CH2CHCHCH2O(ads) → CH2CHCHCHO(ads) + H(ads) on the Ru(0001) surface by rev-vdW-DF2 (remark: not checked against measurements) -> ΔEr (each adsorbed species calculated separately) -0.45 eV